DFT results

Crystal  Theory  Interfacial energy [J/m²]
HfH2 on diamond(110)  r²SCAN  3.39
Sc2Pt contact to Si (001)  r²SCAN  0.06
PdGa contact to 3C-SiC (001)  r²SCAN  1.98
Ni2Si contact to Si (110), with interfacial Ba  r²SCAN  0.97
Zr2Si contact to 4H-SiC (000-1)  r²SCAN  1.66
Nb3Te contact to Ge (110)  r²SCAN  0.53
Zn on InAlP2(110)  r²SCAN  0.59
TiGe2 contact to Ge (111)  r²SCAN  1.08
LaSe on ZnO(0001)  r²SCAN  -2.04
HfC on AlSb(001)  r²SCAN  1.52
OsO2 on SiGe(110)  r²SCAN  -4.28
α-FeSi2 contact to Si (001), with interfacial N  r²SCAN  0.96
Ti5Ge3 contact to ZnTe (001)  r²SCAN  0.84
Er contact to Si (111)  r²SCAN  -1.64
HfSn contact to ZnS (001)  r²SCAN  -0.01
Ti2Ga3 on AlSb(001)  r²SCAN  1.18
MgAu contact to GaN (10-10)  r²SCAN  1.18
W5Si3 contact to Si (111), with interfacial P  r²SCAN  1.11
Zr5Si3 contact to Si (001), with interfacial Al  r²SCAN  0.89
YGa contact to AlGaN2 (10-10)  r²SCAN  0.54
Ta5Sb4 on Ge(110)  r²SCAN  1.12
Hf2Cu contact to Ge (110)  r²SCAN  -0.34
TiAl on β-Ga2O3(-201)  r²SCAN  -3.16
Pd3Sn contact to SiGe (110)  r²SCAN  0.19
GdB2 on β-Ga2O3(-201)  r²SCAN  -2.90
NbRh3 on Ge(110)  r²SCAN  0.16
VIr3 on diamond(001)  r²SCAN  4.45
Rh2Ge contact to BAs (001)  r²SCAN  0.75
Pd2As contact to ZnO (000-1)  r²SCAN  1.23
Ni3Al contact to AlGaN2 (10-10)  r²SCAN  2.41
PdBi2 on Si(110)  r²SCAN  0.60
Pd contact to AlGaSb2 (110)  r²SCAN  -2.58